Task: estimate the DFT-r2SCAN result for a potassium dopant on a magnesium site in ordered Mg0.25Zn0.75Se (space group No. 215) (alloy with an ordered atomic arrangement).
Answer: Bader charge of the K atom (defect charge +1) 0.80 e and Bader charge of the K atom (defect charge -1) 0.76 e

Q: What does DFT-r2SCAN give for a potassium dopant on a hafnium site in ordered Hf0.5Zr0.5O2 (space group No. 65) (remark: this charge state isn't settled)?
A: The Bader charge of the K atom (defect charge +1) is 0.82 e and the Bader charge of the K atom (defect charge -3) is 0.80 e.